Simulation summary

Within r2SCAN with HSE06 band edges, Ti vacancy in brookite TiO2 (space group Pbca) (in the growth that favours it most) is found to have a formation energy with Fermi level at valence band top (charge +4) of 2.07 eV, a formation energy with Fermi level at valence band top (charge +3) of 2.82 eV, a formation energy with Fermi level at valence band top (charge +1) of 4.70 eV, a formation energy with Fermi level at valence band top (charge 0) of 6.16 eV, a formation energy with Fermi level at valence band top (charge -1) of 7.45 eV and a formation energy with Fermi level at valence band top (charge -4) of 11.60 eV.
Within r2SCAN with HSE06 band edges, interstitial O in NaLi3SiO4 (space group I41/a) (in the growth that favours it most) is found to have a formation energy with Fermi level at valence band top (charge +1) of 1.45 eV, a formation energy with Fermi level at valence band top (charge 0) of 2.42 eV, a formation energy with Fermi level at valence band top (charge -1) of 5.45 eV and a formation energy with Fermi level at valence band top (charge -2) of 9.65 eV.